Simulation summary

[ωB97X-D3(BJ)] gaseous Mo(N(CH3)2)3(CH3) (remark: a ground state's spin is unsure): dipole moment = 1.34 D